[r²SCAN] PtY on amorphous HfSiO4 (remark: a learned potential made the glass): work function of the parted electrode = 2.91 eV, unrelaxed work of separation = 1.82 J/m²